compound & space group & system & functional & remark & result \\
\hline
(10$\bar{1}$0)-oriented Ag$_5$Se surface & P$\bar{6}$2m, No. 189 & film thickness 17.5 Å & HISS & - & D(E) averaged from about 0.2 eV below to about 0.2 eV above E$_F$ 0.197 states/eV per atom \\
ZrNb$_2$Te$_6$ & C2/m, No. 12 & - & r²SCAN+D3(BJ) & - & D(E) averaged from about 0.2 eV below to about 0.2 eV above E$_F$ 0.507 states/eV per atom \\
Zr3B4 & Immm & (010) surface, 8.8 Å film & HSEsol & - & D(E) averaged from about 0.2 eV below to about 0.2 eV above E$_F$ 0.339 states/eV per atom \\
polonium & R$\bar{3}$m, No. 166 & - & HSE & - & D(E) averaged from about 0.2 eV below to about 0.2 eV above E$_F$ 0.440 states/eV per atom; Fermi-surface average of v$_F$ 20.34 10⁵ m/s \\
(100)-oriented Y$_3$CTe surface & Cmcm, No. 63 & film thickness 7.6 Å & r²SCAN+SOC & doubtful: the average over energy may be far from the value at the Fermi level itself, and can even change the other way & D(E) averaged from about 0.2 eV below to about 0.2 eV above E$_F$ 0.492 states/eV per atom \\
CaRh2Ge2 & P4/nmm & (100) surface, 4.2 Å film & GGA-PBEsol & - & D(E) averaged from about 0.2 eV below to about 0.2 eV above E$_F$ 0.556 states/eV per atom \\
HfIrSn & F$\bar{4}$3m, No. 216 & - & mBEEF & - & D(E) averaged from about 0.2 eV below to about 0.2 eV above E$_F$ 1.286 states/eV per atom; Fermi-surface average of v$_F$ 2.663 10⁵ m/s \\
BaZnIn4 & Cmcm & (110) surface, 13.5 Å film & DFT-LDA & - & D(E) averaged from about 0.2 eV below to about 0.2 eV above E$_F$ 0.402 states/eV per atom \\
MgRu$_2$Al$_3$ & - & (110)-oriented film, ≈9-Å-thick layer with the outermost Al substituted by In, indices in the ordered crystal's lattice basis & GGA-PBEsol & doubtful & D(E) averaged from about 0.2 eV below to about 0.2 eV above E$_F$ 0.672 states/eV per atom \\
(100)-oriented LaAuN surface & P4/nmm, No. 129 & film thickness 9.1 Å & HSE & - & D(E) averaged from about 0.2 eV below to about 0.2 eV above E$_F$ 0.144 states/eV per atom \\
(100)-oriented ytterbium nickel borocarbide surface & I4/mmm, No. 139 & film thickness 6.9 Å & DFT-LDA & - & D(E) averaged from about 0.2 eV below to about 0.2 eV above E$_F$ 0.311 states/eV per atom \\
cobalt(II) telluride & P4/nmm, No. 129 & two-dimensional (2D) nanosheet, 4L & r²SCAN+rVV10 & - & D(E) averaged from about 0.2 eV below to about 0.2 eV above E$_F$ 0.890 states/eV per atom \\